Simulation summary

At the r2SCAN molecular dynamics level, the recoil ejection of SiHCl2 from the surface of Si(111), with one H on each top Si atom, then modified (added HCl: 5.2 per nm²) (kick along the outward normal to the group SiHCl2 as a whole, which has 1 Si-Si bond to the surface and whose Si lies 2.82 Å below the highest atom, 1.15 nm² cell at 0 K, one trajectory after a recoil of 4.954 eV) shows an outward z-displacement of SiHCl2 at time 18.39 fs of 0.550 Å, an outward z-displacement of SiHCl2 at time 35.99 fs of 1.02 Å, an outward z-displacement of SiHCl2 at time 57.99 fs of 1.52 Å, an outward z-displacement of SiHCl2 at time 86.59 fs of 2.03 Å, an outward z-displacement of SiHCl2 at time 126.19 fs of 2.51 Å and an outward z-displacement of SiHCl2 at time 220.79 fs of 3.01 Å.